First-principles data

β-Si3N4(0001) slab terminated by 6.0 NH2 and 6.0 NH per square nanometer of surface, Si atom (in ClHSi; bonded to H and Cl, and to 2 N of the surface) of the adsorbed product of the step N-H* + N-SiHCl2* → (N)2SiHCl* + HCl (earlier: SiHCl3 binds at N-H and loses Cl as HCl), coverage 0.67 per nm²
functional: r²SCAN ΔSCF on r²SCAN+rVV10 geometries
remark: not checked against measurements; the product may have lower forms
ΔE_b(Si 2p3/2) relative to the Si site with bonds to H and 3 Cl in an isolated SiHCl3 molecule: -4.08 eV
initial-state part of the Si 2p3/2 shift (relative to Si bonded to H and 3 Cl in gaseous SiHCl3): -2.75 eV
final-state (screening) part of the Si 2p3/2 shift (relative to Si bonded to H and 3 Cl in gaseous SiHCl3): -1.33 eV